{"compound": "YPtGe", "space_group": "Pnma", "method": "DFT (r2SCAN)", "smallest unscreened plasma frequency for any polarisation direction [eV]": 3.41, "intraband plasma frequency maximised over crystal directions [eV]": 4.88, "square root of the Fermi-surface average of v_F² [10⁵ m/s]": 5.53, "bulk resistivity times mean free path, ρ0λ [10⁻¹⁶ Ω m²]": 18.0, "resistivity–mean free path product along the most favorable axis [10⁻¹⁶ Ω m²]": 11.9, "ρ0λ along the worst transport axis [10⁻¹⁶ Ω m²]": 26.8}